First-principles data

- AgCo₄Se₈ (F-43m): PBEsol density of states within about 0.4 eV of the Fermi energy 0.572 states/eV per atom, G_VRH 14.90 GPa, Young's modulus (Voigt–Reuss–Hill average) 41.62 GPa, elastic stiffness coefficient c11 83.19 GPa, elastic stiffness coefficient c12 59.21 GPa, elastic stiffness coefficient c44 17.23 GPa
- Ti3Pd (Pm-3n), Hg substituting for Pd, 1 in 8: HSEsol density of states within about 0.4 eV of the Fermi energy 0.793 states/eV per atom
- Al₄Co₅Ge (P4/mmm), substitutional Au on the Co site (site 2 of 3), site fraction 1/20: N12 density of states within about 0.4 eV of the Fermi energy 0.548 states/eV per atom, spin polarisation of the electronic states near the Fermi level 7.45 %, net spin magnetic moment per cell 6.507 μB, maximum local spin moment 0.606 μB
- AlSc₂YC (P4/mmm), neutral native Al interstitial, supercell size: 30 atoms: BEEF-vdW density of states within about 0.4 eV of the Fermi energy 0.415 states/eV per atom
- FeBiO4 (Cmmm): HSE06 density of states within about 0.4 eV of the Fermi energy 0.011 states/eV per atom, maximum local spin moment 4.206 μB
- Pt₇Pd₅La₂Sb₂ (Fmm2): rSCAN density of states within about 0.4 eV of the Fermi energy 0.344 states/eV per atom
- Y2PdAu3Ga4 (C222): r2SCAN+SOC density of states within about 0.4 eV of the Fermi energy 0.441 states/eV per atom
- PuGa6 (P4/nbm), Al substituting for Ga (5-fold site), 1 in 24: PBEsol (remark: not the ground state) density of states within about 0.4 eV of the Fermi energy 1.171 states/eV per atom, spin polarisation of the electronic states near the Fermi level 74.32 %, net spin magnetic moment per cell 21.89 μB, maximum local spin moment 5.015 μB
- AlGa₃Cu₄Sc₂ (P-4m2), substitutional Fe on the Al site, site fraction 1/4: PBEsol density of states within about 0.4 eV of the Fermi energy 0.572 states/eV per atom, spin polarisation of the electronic states near the Fermi level -5.08 %, net spin magnetic moment per cell 2.138 μB, maximum local spin moment 2.266 μB
- Y2Pt2Pd4B (I4/mmm), Ti substituting for Y, 12.5% Ti: HISS density of states within about 0.4 eV of the Fermi energy 0.317 states/eV per atom
- CsCl-type InRh, substitutional Hf on the Rh site, site fraction 1/16: WC density of states within about 0.4 eV of the Fermi energy 0.546 states/eV per atom
- Ta₅Si₃ (Fmmm), substitutional Co on the Si site (site 1 of 3), site fraction 1/12: HSE06 density of states within about 0.4 eV of the Fermi energy 0.286 states/eV per atom
- AlCu₂Ta (P4/mmm), neutral Al monovacancy, supercell size: 32 atoms: HSE03 density of states within about 0.4 eV of the Fermi energy 0.457 states/eV per atom
- Nb (Im-3m), Ba substituting for Nb, 6.25% Ba: r2SCAN+SOC density of states within about 0.4 eV of the Fermi energy 1.256 states/eV per atom
- AuPd₃Te₈ (C2/m): r2SCAN+rVV10 density of states within about 0.4 eV of the Fermi energy 0.484 states/eV per atom
- L12 Ni₃Mn (Pm-3m), substitutional Pt on the Ni site, site fraction 1/24: r2SCAN+rVV10 density of states within about 0.4 eV of the Fermi energy 0.663 states/eV per atom, spin polarisation of the electronic states near the Fermi level -24.81 %, net spin magnetic moment per cell 44.02 μB, maximum local spin moment 3.637 μB
- Ga₃BNAs₃ (P1): HSE06 density of states within about 0.4 eV of the Fermi energy 0.037 states/eV per atom
- L12 Ir₃Ti (Pm-3m), substitutional Mn on the Ti site, site fraction 1/8: HSE06 density of states within about 0.4 eV of the Fermi energy 0.580 states/eV per atom, spin polarisation of the electronic states near the Fermi level 11.52 %, net spin magnetic moment per cell 2.841 μB, maximum local spin moment 4.085 μB
- La7Pt2Te2 (Imm2), K substituting for La (3-fold site), 1 in 21: r2SCAN density of states within about 0.4 eV of the Fermi energy 0.980 states/eV per atom
- TiCrGa6 (P4/mmm): r2SCAN density of states within about 0.4 eV of the Fermi energy 0.312 states/eV per atom, spin polarisation of the electronic states near the Fermi level -15.58 %, maximum local spin moment 2.906 μB
- NiIr₃Ca₂Ge₄ (C222), substitutional In on the Ge site (site 1 of 3), site fraction 1/12: MS2 density of states within about 0.4 eV of the Fermi energy 0.537 states/eV per atom
- L12 Rh₃Nb, substitutional Cu on the Rh site, 16.7% Cu substitution: r2SCAN+D3(BJ)-ATM density of states within about 0.4 eV of the Fermi energy 0.517 states/eV per atom
- L12 TiAl3 (Pm-3m), Na substituting for Ti, 1 in 8: sX-LDA density of states within about 0.4 eV of the Fermi energy 0.358 states/eV per atom
- NaPoSeS (F222): r2SCAN density of states within about 0.4 eV of the Fermi energy 0.225 states/eV per atom
- Ga₉ZnMg₂ (P4/mmm), substitutional Al on the Ga site (site 3 of 4), site fraction 1/18: HISS density of states within about 0.4 eV of the Fermi energy 0.283 states/eV per atom
- CrB-type NiB: AM05 density of states within about 0.4 eV of the Fermi energy 0.316 states/eV per atom
- Ti6CON (P42nm): N12 density of states within about 0.4 eV of the Fermi energy 0.541 states/eV per atom
- L1₁-ordered CuPt, substitutional Li on the Pt site, site fraction 1/16: SG4 density of states within about 0.4 eV of the Fermi energy 0.528 states/eV per atom
- Ta5Se2, sheet: MS0 density of states within about 0.4 eV of the Fermi energy 0.657 states/eV per atom
- Au₁₂Pd₃Mg (P4/mmm): r2SCAN density of states within about 0.4 eV of the Fermi energy 0.302 states/eV per atom
- Ag₃CrS₄ (Fmm2): r2SCAN density of states within about 0.4 eV of the Fermi energy 0.397 states/eV per atom, spin polarisation of the electronic states near the Fermi level 61.62 %, maximum local spin moment 1.590 μB
- Cu₁₁Sb₃ (Pm): LDA density of states within about 0.4 eV of the Fermi energy 0.242 states/eV per atom